First-principles data

amorphous SiO2 with 4.1 OH groups/nm², C atom (in a molecule with no bond to the surface; bonded to O and 2 C) of intact adsorbed acetone, at a coverage of 0.69/nm² | r²SCAN ΔSCF on r²SCAN+rVV10 geometries (remark: its lab check passed, but had no case like this; one small patch, and a learned potential made the glass; the surface is metastable, as it has a lower form; at best metastable, as a reacted form is lower; less sure, as electrons probably drifted into a level that the hole pulls down) | core-level C 1s binding energy (from the vacuum level of the adsorbate-free surface, calibrated to one measured line) 294.24 eV
GaAs (gallium(III) arsenide), As self-interstitial (As(i)), charge 0, spin 1/2, about Cs symmetry, nucleus: As with 4 Ga at 2.43 to 2.48 Å, 4.63 Å from the atom with the most spin, mean of 2 alike | r²SCAN on HSE06 geometries (remark: the sign means little, as η is near 1) | quadrupole coupling eQVzz/h of ⁷⁵As 7.85 MHz
unsupported 5-cation-layer ZrO2 (111) slab cleaved from the monoclinic P21/c phase, after replacement of 4 O with 4 NH per 49 Å² on each of the two surfaces | one-shot HSE06 on r²SCAN+rVV10 orbitals and geometries (remark: not checked against measurements; sensitive to the arrangement of H; the k-mesh can miss a band edge) | ionisation energy (mean of both faces) 5.88 eV | electron affinity (mean of both faces) 0.98 eV | computed band gap (counting any surface states) 4.9 eV
adatom of silicon on the B20 RhSi(100) surface terminated by both rhodium and silicon, bulk-terminated, minimum-surface-energy termination | DFT (PBEsol) (remark: not checked against measurements) | effective formation energy (against the bulk, stoichiometric crystal at 300 °C) 1.25 eV
AlCl3 on clean C54-TiSi2(001), adsorbed without dissociation, 0.64/nm² | optB88-vdW (remark: not checked against measurements; the thin slab distorts; counts from the monomer, though the vapour can be largely dimers; the surface is metastable, as it has a lower form; at best metastable, as a reacted form is lower in r2SCAN+rVV10; a bond of the surface opens) | adsorption energy (negative if bound) -2.94 eV
fluorinated monoclinic HfO2(-111), with 18.3 F per nm², ligand transfer F* + SiHCl(CH3)2 → Cl* + SiHF(CH3)2, which hands Cl to a top Hf atom (originally bonded to 5 F and 3 O), 1.31 nm² cell | transition-state theory on rev-vdW-DF2//r²SCAN+rVV10 (remark: r2SCAN+rVV10 missed its lab check on barriers; a lower path may exist; the starting site has a lower form; the surface is metastable, as it has a lower form) | log10 of the rate of crossing the barrier in s⁻¹ (from the gas at 1 Torr, per free site, 150 °C) -13.3 | log10 of the rate of crossing the barrier in s⁻¹ (from the gas at 1 Torr, per free site, 250 °C) -10.7 | log10 of the rate of crossing the barrier in s⁻¹ (from the gas at 1 Torr, per free site, 350 °C) -8.9 | log10 of the rate constant of crossing the barrier in s⁻¹ (from the adsorbed state, 150 °C) -6.4 | log10 of the rate constant of crossing the barrier in s⁻¹ (from the adsorbed state, 250 °C) -2.7 | log10 of the rate constant of crossing the barrier in s⁻¹ (from the adsorbed state, 350 °C) -0.2
clean ruthenium (0001) surface, tetrakis(ethylmethylamido)hafnium adsorbed on a full inhibitor layer of butanethiol (bound by BuSH → C4H9S* + ½ H2; 5.7 per nm²), 1.57 nm² of surface per supercell | transition-state theory on optB88-vdW//r²SCAN+rVV10 (remark: not checked against measurements; with estimated vibrations) | log10 of the rate constant of molecular desorption in s⁻¹ (150 °C) 11.0 | log10 of the rate constant of molecular desorption in s⁻¹ (250 °C) 12.8
amorphous In-Ga-Zn oxide (In:Ga:Zn = 3:1:1), In atom (bonded to 6 O; to 5 O without the defect; 3.37 Å from the defect) at an O vacancy (charge 0; the missing O was bonded to 3 In and 1 Ga; nearest metals Ga at 1.6 Å, In at 1.8 Å, In at 2.4 Å, In at 2.7 Å and In at 3.4 Å) | DFT (r2SCAN) (remark: not checked against measurements; a learned potential made the glass; with the core hole its sign may differ) | initial-state In 1s binding-energy shift (relative to its element's mean in the defect-free film) 0.17 eV | initial-state In 1s binding-energy shift (relative to the same atom without the defect) 0.03 eV
amorphous InGaZnO4 (a-InGaZnO4), O atom (bonded to 2 In and 2 Zn at 1.97 to 2.24 Å), melt-quench model no. 1, without defects | r²SCAN with semicore states (remark: such values missed their lab check; a learned potential made the glass) | quadrupole coupling C_Q of ¹⁷O -3.34 MHz
Si (silicon), B interstitial (B(i)), charge 0, spin 1/2, about Cs symmetry, nucleus: Si with 4 Si at 2.33 to 2.36 Å, 3.26 Å from the atom with the most spin | r²SCAN on HSE06 geometries (remark: this charge is never the stable one; the isotropic part lacks core polarization) | isotropic ²⁹Si hyperfine coupling a -84.2 MHz | axial ²⁹Si hyperfine coupling b (A∥ = a + 2b) -17.0 MHz
IrAl (Pm-3m, No. 221), free-standing 0.21 nm thick (110) film, conduction along [1-10] at 300 K, thickness of 1 atomic plane | DFT (r2SCAN) (remark: not checked against measurements; magnetic here, unlike the bulk, perhaps spuriously) | ballistic conductance per width 3.92 G₀/nm | ballistic conductance per cross-sectional area 1.43 ×10¹⁵ S/m² | ratio to the bulk's ballistic conductance per area 4.69 | ratio to the bulk's conductivity (at the same constant relaxation time) 5.98 | share of the ballistic conductance in the majority spin channel 47 %
zinc-blende AlP (F-43m), Zr on Al's site, charge +1, no free-carrier scattering, 1e20 defects/cm³, 300 K, relaxation-time approximation | PBEsol (partly with r²SCAN force constants) + T-matrix and Boltzmann transport (remark: the same calculation in r2SCAN missed its lab check on dopants that give free carriers; the defect's scattering is probably a little low; from a small supercell, whose images affect the defect strongly) | phonon frequency (below which 50% of the heat is carried) 3.0 THz | phonon mean free path (below which 50% of the heat is carried) 83 nm
amorphous Al2O3 with 7.2 OH/nm², reaction O-H* + MoO2Cl2 → O-MoO2Cl* + HCl at a full inhibitor layer of iodoethane (bound by EtI + H* → C2H5* + HI; 4.5 per nm²), lateral cell area 1.11 nm², under 10 Pa of gas | transition-state theory on HSE06-D3(BJ)//r²SCAN+rVV10 (remark: not checked against measurements; a higher saddle may lie on the way; an unconfirmed saddle; one patch of a glass that a learned potential made; the slab has a lower form; with estimated vibrations) | Arrhenius activation energy of the reaction from the adsorbed state (400 °C) 0.53 eV | log10 of the rate constant of the reaction from the adsorbed state in s⁻¹ (400 °C) 9.2 | log10 of the reverse rate constant in s⁻¹ (400 °C) 12.7 | log10 of the reaction probability per collision (400 °C) -1.1
gas-phase reaction TeH(iPr) → TeH2 + propene | CCSD(T)//PBE0-D3(BJ) (remark: not checked against measurements) | reaction enthalpy at 298 K 86.8 kJ/mol
β-silicon nitride, Si-on-N antisite defect neighboring the O interstitial (Si(N)–O(i)), net charge -1, at the N lattice position having 3 Si atoms 1.73 to 1.74 Å away | DFT (r2SCAN) (remark: such values missed their lab check) | initial-state N 1s binding-energy shift from the perfect crystal (mean over 2 atoms 2.6 Å from the defect's centre) -1.06 eV | initial-state N 1s binding-energy shift from the perfect crystal (mean over 2 atoms 3.0 Å from the defect's centre) -0.41 eV | initial-state N 1s binding-energy shift from the perfect crystal (one atom 3.2 Å from the defect's centre) -0.90 eV | initial-state N 1s binding-energy shift from the perfect crystal (mean over 2 atoms 3.3 Å from the defect's centre, the lower in value of 2 sorts there) -0.52 eV | initial-state N 1s binding-energy shift from the perfect crystal (one atom 3.3 Å from the defect's centre, the higher in value of 2 sorts there) -0.36 eV | initial-state N 1s binding-energy shift from the perfect crystal (one atom 4.1 Å from the defect's centre) -0.96 eV
Ru(EtCp)2 adsorbed on bare Ta(110), adsorbed without dissociation, 0.81/nm² | r²SCAN+rVV10 (remark: this method missed its lab check; partly dissociated, with a bond stretched by over 18%; at best metastable, as a reacted form is lower in r2SCAN+rVV10) | adsorption energy (negative if bound) -3.39 eV